AgFeBO3 (#2) by PBE+U -> lattice parameter a 5.481 Å, b-axis length 5.508 Å, cell length c 6.105 Å
MoW3 (#225), -1% isotropic strain within the (001) plane by DFT-PBEsol -> crystallographic density Dx 17.48 g/cm3, mean nearest-neighbour (NN) spacing 2.713 Å, smallest first-neighbour distance of molybdenum 2.713 Å, largest Mo–ligand distance in the first coordination shell 2.713 Å, relative change in the (001) interplanar spacing 0.769 %